Simulation summary

[DFT-HSE06] ScAl3O6 (space group Cm), neutral O vacancy (next to 2 Al and 1 Sc), 30-atom cell (remark: doubtful): computed max. energy gap near EF = 2.810 eV